Q: What does r²SCAN-L give for Ba2Sc2P2O (I4/mmm)?
A: The volume is 27.3 Å³/atom.

Q: What does HSE give for Hf3N6VZr2 (P3m1)?
A: The volume is 11.2 Å³/atom.

Q: What does AM05 give for Pt2Si3 (P6_3/mmc)?
A: The volume is 15.7 Å³/atom.

Task: estimate the PET-MAD-S 1.6 (machine-learned potential) result for HfInZr4 (Cmmm).
Answer: volume 22.6 Å³/atom

Task: estimate the PET-OMat-S (machine-learned potential) result for BiInSn (Cm).
Answer: volume 33.8 Å³/atom

Task: estimate the GGA-PBEsol result for C14H18Br2At2N2 (P-1) (remark: doubtful: the cell isn't fully relaxed).
Answer: volume 13.3 Å³/atom

Task: estimate the HSE result for Al3In5P4Sb4 (R3m) (+0.8% biaxial strain parallel to (0001)).
Answer: volume 28.4 Å³/atom

Task: estimate the r²SCAN result for AuCd4In2Ir (P-6m2).
Answer: volume 20.7 Å³/atom

Q: What does SevenNet-0 (machine-learned potential) give for C4CsCu2K (P4/mmm)?
A: The volume is 26.1 Å³/atom.

Task: estimate the rev-vdW-DF2 result for Mo2Se6Ti (C2/m).
Answer: volume 21.1 Å³/atom

Q: What does r²SCAN+D3(BJ) give for InSb2Sn (P4/mmm)?
A: The volume is 28.0 Å³/atom.

Task: estimate the r²SCAN+rVV10 result for Hf3Zr3PdSb2 (P-62m).
Answer: volume 21.3 Å³/atom